Simulation summary

Q: What does optB88-vdW//r²SCAN+rVV10 give for tetrakis(dimethylamido)hafnium adsorbed on a full inhibitor layer of (dimethylamino)trimethylsilane (bound by SiMe3(NMe2) + H* → SiC3H9* + C2H7N; 3.1 per nm²), less one molecule per cell, on hydroxylated monoclinic HfO2(-111), with 2.3 terminal OH and 2.3 bridging OH per nm² (1.31 nm² cell) (remark: not checked against measurements; the reference layer relaxed to a lower form)?
A: The adsorption energy of the intact molecule, negative when bound is -0.95 eV.